compound & space group & case & functional & remark & volume per atom [A^3/atom] \\
\hline
tetragonal Mg4 Pt3 Zn1 & P4/mmm & - & r2SCAN & - & 16 \\
rhombohedral Al1 Ga1 In1 O6 Sc1 & R3 & - & MS1 & - & 11 \\
CaInBr3 & R3m & - & HSE06 & - & 38 \\
tetragonal Co1 Si2 Ti2 & P4/mbm & - & PBEsol & - & 13 \\
monoclinic Fe2 Mn1 Pd2 Pt1 & P2/m & - & PBEsol & not the ground state & 14 \\
rhombohedral Co1 Ge1 Sr2 & R3m & - & PET-OMat-S (machine-learned potential) & - & 31 \\
orthorhombic As1 Ba4 Mg4 O2 P3 & Amm2 & under biaxial strain of -4.5% in the (010) plane & HSE06 & - & 21 \\
tetragonal Cu1 Ga2 Te4 & I$\bar{4}$2m & initial structure Fmm2 & HSE06 & - & 29 \\
monoclinic Al2 Ba3 In4 & C2/m & - & r2SCAN & - & 33 \\
Na2ZnSnSe4 & I-42m & - & r2SCAN & - & 24 \\
In3Al2N2P3 & R3m & -1% biaxial strain in the (0001) plane & r2SCAN & - & 19 \\
Ru3AlCo3 & R3m & -3.6% uniaxial strain along [0001] & r2SCAN & not the ground state; doubtful & 13 \\